Simulation summary

Within r2SCAN on HSE06 geometries, the Rh_i defect in 4H-SiC (4H polytype, charge 0, spin 1/2, about C1 symmetry, nucleus: C with 4 Si at 1.81 to 2.03 Å and 1 Rh at 2.18 Å, 3.34 Å from the atom with the most spin) (remark: in a test radical the isotropic part was over 25% off the all-electron value) is found to have an isotropic ¹³C hyperfine coupling constant of 4.90 MHz and an axial component b of the carbon-13 hyperfine tensor (A∥ = a + 2b) of 3.83 MHz. A nearest-neighbor Cl_O–C_O pair in baddeleyite (ZrO2) (charge 0, spin 1/2, on the O site with 4 Zr at a mean 2.21 Å and the O site with 3 Zr at a mean 2.09 Å, about C1 symmetry, nucleus: C with 4 Zr at 2.20 to 2.31 Å and 1 Cl at 2.49 Å, part of the defect and with the most spin) was studied in r2SCAN on HSE06 geometries (remark: this charge is never the stable one; in a test radical the isotropic part was over 25% off the all-electron value), where its isotropic ¹³C hyperfine coupling constant equals 79.8 MHz and its axial component b of the carbon-13 hyperfine tensor (A∥ = a + 2b) equals 58.1 MHz. Within r2SCAN on HSE06 geometries, a nearest-neighbor C_i–S_C pair in diamond (C) (charge +1, spin 1/2, about C1 symmetry, nucleus: C with 4 C at 1.50 to 1.56 Å, 2.19 Å from the atom with the most spin) (remark: in a test radical the isotropic part was over 25% off the all-electron value) is found to have an isotropic ¹³C hyperfine coupling constant of 48.2 MHz and an axial component b of the carbon-13 hyperfine tensor (A∥ = a + 2b) of 3.91 MHz. C on Si's site next to Zr on Si's site in alpha-quartz SiO2 (space group P3221) (charge +1, spin 1/2, about C1 symmetry, nucleus: C with 3 O at 1.25 to 1.30 Å, part of the defect, 2.61 Å from the atom with the most spin) was studied in PBEsol on HSE06 geometries, where its isotropic ¹³C hyperfine coupling constant equals -0.42 MHz, its axial component b of the carbon-13 hyperfine tensor (A∥ = a + 2b) equals 0.93 MHz and its site spin magnetisation (Voronoi-cell integration) equals 0.001 electrons.